GGA-PBEsol run on CGeSi2Sn2 [Cm] (remark: doubtful: the cell and its end members may not have kept one structure) finished: ΔH_mix relative to Ge3Si2C (Cm) and Sn3Si2C (Cm) = 80.76 meV per atom